{"compound": "a-InGaZnO4 cooled at a rate of 3 × 10¹² K/s", "system": "O atom (bonded to 1 In and 2 Ga; 2.98 Å from the defect) at an O vacancy holding one H (charge -1; as H on metal; the missing O was bonded to 2 In, 1 Ga and 1 Zn; nearest metals In at 1.3 Å, In at 2.1 Å, Ga at 2.3 Å, Zn at 2.7 Å and Ga at 3.4 Å)", "method": "HSE06 on r²SCAN geometries", "remark": "such values missed their lab check; a learned potential made the glass; metals trap two of the electrons, and in HSE06 such forms are almost never as stable as charge +1", "¹⁷O quadrupolar coupling constant C_Q [MHz]": 4.02}